Calculated properties

isolated Rh adatom at the B-type step (triangular microfacet) on Ru(0001)
functional: transition-state theory on r²SCAN+rVV10 with PBEsol's prefactor
remark: this method missed its lab check on barriers; the program warned about an electronic state; the slab's magnetism may be an artefact
per-path rate constant for adatom hopping on the terrace at 25 °C: 25000 s⁻¹
per-path rate constant for adatom hopping on the terrace at 100 °C: 1.1e+06 s⁻¹
per-path rate constant for adatom hopping on the terrace at 250 °C: 8e+07 s⁻¹
per-path rate constant for adatom hopping on the terrace at 400 °C: 8.7e+08 s⁻¹

single Mo adatom at a close-packed Mo(110) step with W occupying half of the edge sites in alternation
functional: transition-state theory on r²SCAN+rVV10
remark: this method missed its lab check on barriers; the slab's magnetism may be an artefact; the added element's arrangement is assumed
per-path rate constant for adatom hopping on the terrace at 25 °C: 7.9 s⁻¹
per-path rate constant for adatom hopping on the terrace at 100 °C: 1600 s⁻¹
per-path rate constant for adatom hopping on the terrace at 250 °C: 640000 s⁻¹
per-path rate constant for adatom hopping on the terrace at 400 °C: 1.8e+07 s⁻¹

Rh/Rh(111), single adatom at an A-type step
functional: transition-state theory on PBEsol
remark: the same calculation in r2SCAN+rVV10 missed its lab check on barriers
per-path rate constant for adatom hopping on the terrace at 25 °C: 3.1e+09 s⁻¹
per-path rate constant for adatom hopping on the terrace at 100 °C: 1.2e+10 s⁻¹
per-path rate constant for adatom hopping on the terrace at 250 °C: 5.3e+10 s⁻¹

single Ru adatom at an A step (with a square microfacet) of fcc Co(111)
functional: transition-state theory on RPBE
remark: the same calculation in r2SCAN+rVV10 missed its lab check on barriers; only a scale, as the barrier is under 3 kT
per-path rate constant for adatom hopping on the terrace at 25 °C: 1.2e+11 s⁻¹
per-path rate constant for adatom hopping on the terrace at 100 °C: 2.1e+11 s⁻¹
per-path rate constant for adatom hopping on the terrace at 250 °C: 3.9e+11 s⁻¹
per-path rate constant for adatom hopping on the terrace at 400 °C: 5.6e+11 s⁻¹

single Ir adatom at an A-type step on Ir(111) with 50% W in the edge row, at every other site
functional: transition-state theory on PBEsol with r²SCAN+rVV10's prefactor
remark: the same calculation in r2SCAN+rVV10 missed its lab check on barriers; the added element's arrangement is assumed
per-path rate constant for adatom hopping on the terrace at 25 °C: 320 s⁻¹
per-path rate constant for adatom hopping on the terrace at 100 °C: 31000 s⁻¹
per-path rate constant for adatom hopping on the terrace at 250 °C: 5.8e+06 s⁻¹
per-path rate constant for adatom hopping on the terrace at 400 °C: 1e+08 s⁻¹

a single Cu adatom at an A step (with a square microfacet), with Co in every second site of its edge, of Cu(111)
functional: transition-state theory on PBEsol
remark: the same calculation in r2SCAN+rVV10 missed its lab check on barriers; the added element's arrangement is assumed; only a scale, as the barrier is under 3 kT
per-path rate constant for adatom hopping on the terrace at 100 °C: 1.8e+11 s⁻¹
per-path rate constant for adatom hopping on the terrace at 250 °C: 3.6e+11 s⁻¹
per-path rate constant for adatom hopping on the terrace at 400 °C: 5.2e+11 s⁻¹

single Al adatom at a B-type step on Al(111) with 50% In in the edge row, at every other site
functional: transition-state theory on RPBE with r²SCAN+rVV10's prefactor
remark: the same calculation in r2SCAN+rVV10 missed its lab check on barriers; the adatom is metastable, as it's lower once it enters or rearranges the surface; the added element's arrangement is assumed; only a scale, as the barrier is under 3 kT
per-path rate constant for adatom hopping on the terrace at 25 °C: 1.9e+11 s⁻¹
per-path rate constant for adatom hopping on the terrace at 100 °C: 3.2e+11 s⁻¹
per-path rate constant for adatom hopping on the terrace at 250 °C: 6e+11 s⁻¹
per-path rate constant for adatom hopping on the terrace at 400 °C: 8.4e+11 s⁻¹

Ag/Ag(111), single adatom at an A-type step
functional: transition-state theory on RPBE with r²SCAN+rVV10's prefactor
remark: the same calculation in r2SCAN+rVV10 missed its lab check on barriers; only a scale, as the barrier is under 3 kT
per-path rate constant for adatom hopping on the terrace at 25 °C: 1.5e+11 s⁻¹
per-path rate constant for adatom hopping on the terrace at 100 °C: 2.3e+11 s⁻¹
per-path rate constant for adatom hopping on the terrace at 250 °C: 3.8e+11 s⁻¹
per-path rate constant for adatom hopping on the terrace at 400 °C: 5e+11 s⁻¹